First-principles data

PbMo4Re2Se8 in P-1, no. 2
functional: r2SCAN, on the structure from r2SCAN+rVV10
electronic permittivity in r2SCAN: 15.51

Na8InGa17(N3)8N18 in Pm, no. 6
functional: r2SCAN, on the structure from r2SCAN
electronic permittivity in r2SCAN: 3.89